Calculated properties

Within r²SCAN, BeZn3TeS3 in Ima2, #46 is found to have an effective mass of electrons of 0.24 m_0.
Within r²SCAN+D3(BJ), C26H26Cl2N2S3 in P-1, #2 is found to have an effective mass of electrons of 1.90 m_0.
Cd4MgS3Te2 in Cm was studied in GGA-PBEsol, where its effective mass of electrons equals 0.11 m_0.
AgGa4AlSe8 in P-42m, #111 was studied in HSE03, where its effective mass of electrons equals 0.17 m_0.
HgI in I4/mmm, #139 (under an applied pressure of 0.5 GPa) was studied in r²SCAN+D3(BJ), where its effective mass of electrons equals 0.20 m_0.
RaCaScPO6 in F-43m, #216 (using the RaCaScSbO6 cell parameters) was studied in GGA-PBEsol, where its effective mass of electrons equals 0.70 m_0.
Zn2CrO4 in C2/c, #15 (using the Zn2WO4 cell parameters) was studied in r²SCAN, where its effective mass of electrons equals 1.27 m_0.
ordered Sc0.625Ga0.375N in Cmm2, #35 was studied in GGA-PBEsol (remark: doubtful), where its effective mass of electrons equals 0.44 m_0.
Within GGA-PBEsol, K2LaReN4 in I-4 is found to have an effective mass of electrons of 0.90 m_0.
Within optB88-vdW, COS in R3m, #160 is found to have an effective mass of electrons of 1.86 m_0.
COSe in R3m, #160 (+1.5% (10-10) biaxial strain) was studied in HSE06+D3, where its effective mass of electrons equals 1.42 m_0.
Mn2GeBr6 in C2/m, #12 was studied in r²SCAN (remark: doubtful), where its effective mass of electrons equals 1.52 m_0.
PbHg3Te4 in I-42m, #121 was studied in SCAN+rVV10 (remark: doubtful: the gap is so narrow that the bands may be inverted), where its effective mass of electrons equals 0.16 m_0.
Within r²SCAN, BaSrW2O8 in I-4, #82 (remark: doubtful) is found to have an effective mass of electrons of 2.09 m_0.
Hf2SnSSe5 in P3m1, #156 (+1% (0001) biaxial strain) was studied in LDA, where its effective mass of electrons equals 0.42 m_0.
Within r²SCAN+D3(BJ), CCl3F3Si in C2/m, #12 is found to have an effective mass of electrons of 2.10 m_0.